Calculated properties

The (2-1-11) surface of Ag2Zn3SiO6 [P31m] was studied in r2SCAN meta-GGA (remark: may be polar), where its surface energy equals 0.85 J/m2.